DFT-r2SCAN predicts that In3 S5 Se1 Y3 (space group Cm, no. 8) has a long-wavelength refractive index (mean over directions) of 2.678.